Formula	Space group	System	Method	Calculated energy separation between the highest filled and lowest empty states [eV]
SnPb6Te7	R-3	P incorporated on the Te sublattice (next to 5 Pb and 1 Sn), 1-in-14 replacement	HSE06	0.000